First-principles data

Within HSEsol, HfSnS2Se2 [Pm, no. 6] (remark: doubtful: the gap is so narrow that the bands may be crossed or inverted) is found to have a calculated E_g of 0.12 eV.

TiNbN2 [P-6m2] was studied in RPBE, where its calculated E_g equals 0.00 eV.

Within GGA-PBE, RuCoNiSi6 [P3m1, no. 156] (-1% axial strain in the [11-20] direction) is found to have a calculated E_g of 0.00 eV.

zinc-blende ZnO was studied in GW (G0W0@PBE), where its calculated E_g equals 1.50 eV. Experiment gives it a band gap of 3.27 eV (zinc blende).